Simulation summary

PET-OMat-S (machine-learned potential) gives Hf1 Li2 Mo1 O6 (space group R3, rhombohedral) (+1.6% biaxial strain parallel to (0001)) an energy relative to the unstrained structure of 5.055 meV atom⁻¹ and an average in-plane stress (tensile positive) of 4.295 GPa.
GFN1-xTB (tight binding) gives SiGe15 (space group P3m1) (+2% biaxial strain in the (0001) plane, other dimensions held) an energy relative to the unstrained structure of 9.459 meV atom⁻¹ and an average in-plane stress (tensile positive) of 2.954 GPa.
PET-OMat-S+D3(BJ) (machine-learned potential) predicts that Li4 O4 Ti1 (space group Cmcm, orthorhombic) (uniaxial [001] strain of +0.5%) has an energy relative to the unstrained structure of 0.100 meV atom⁻¹ and a σ_uniaxial (tensile > 0) of 0.633 GPa.
DFT-LDA gives Cs2TiF6 (space group P-3m1) (+2.4% uniaxial strain along [1-100], other dimensions held) an energy relative to the unstrained structure of 1.854 meV atom⁻¹ and a σ_uniaxial (tensile > 0) of 1.442 GPa.
PBE+D3(BJ) predicts that CuAu-ordered InGaSb2 (+1% biaxial strain in (001), no Poisson relaxation) has an energy relative to the unstrained structure of 1.841 meV atom⁻¹ and an average in-plane stress (tensile positive) of 0.959 GPa.
r²SCAN predicts that K3 Nb1 O8 (space group I-42m, tetragonal) (+3.6% biaxial strain in (100), no Poisson relaxation) has an energy relative to the unstrained structure of 7.936 meV atom⁻¹ and an average in-plane stress (tensile positive) of 2.537 GPa.
GGA-PBE predicts that Rb2CdHfSe4 (space group P-6m2) (+0.75% biaxial strain in the (0001) plane) has an energy relative to the unstrained structure of 0.724 meV atom⁻¹ and an average in-plane stress (tensile positive) of 0.446 GPa.
r²SCAN+D3(BJ)-ATM gives S1 Se1 Zn2 (space group P3m1, trigonal) (uniaxial [11-20] strain of +2%) an energy relative to the unstrained structure of 2.215 meV atom⁻¹ and a σ_uniaxial (tensile > 0) of 1.687 GPa.
GGA-PBE predicts that Ga1 In3 N4 (space group P3m1, trigonal) (+2% biaxial strain parallel to (0001)) has an energy relative to the unstrained structure of 8.748 meV atom⁻¹ and an average in-plane stress (tensile positive) of 4.668 GPa.
rigid-ion Morse (force field) predicts that Ge1 O6 Si2 (space group C2, monoclinic) (uniaxial [100] strain of +1.2%) has an energy relative to the unstrained structure of 0.357 meV atom⁻¹ and a σ_uniaxial (tensile > 0) of 0.696 GPa.
GGA-PBEsol predicts that Co1 Mn1 Te2 (space group Pmma, orthorhombic) (-3% biaxial strain parallel to (001)) (remark: doubtful) has an energy relative to the unstrained structure of 16.62 meV atom⁻¹.
GFN1-xTB (tight binding) predicts that In3Al2P5 (space group R3m) (+0.8% uniaxial strain along [0001]) has an energy relative to the unstrained structure of 0.481 meV atom⁻¹ and a σ_uniaxial (tensile > 0) of 0.784 GPa.
DFT-LDA predicts that alpha-Si3N4 (+2.4% biaxial strain parallel to (0001)) has an energy relative to the unstrained structure of 17.67 meV atom⁻¹ and an average in-plane stress (tensile positive) of 11.30 GPa.
GGA-PBEsol gives a two-dimensional (2D) nanosheet of S2 W1 (+1.5% in-plane biaxial strain) an energy relative to the unstrained structure of 6.855 meV atom⁻¹ and a mean in-plane 2D stress (positive = tensile) of 2.637 N/m.
GFN1-xTB (tight binding) gives C3 Hf1 N1 Ti3 (space group R3m, rhombohedral) (-0.5% biaxial strain parallel to (0001)) an energy relative to the unstrained structure of 0.535 meV atom⁻¹ and an average in-plane stress (tensile positive) of -2.311 GPa.
CHGNet 0.3.0 (machine-learned potential) gives Fe1 Ge1 Mn1 (space group P6_3/mmc, hexagonal) (+1% biaxial strain in (0001), no Poisson relaxation) an energy relative to the unstrained structure of 3.227 meV atom⁻¹ and an average in-plane stress (tensile positive) of 3.922 GPa.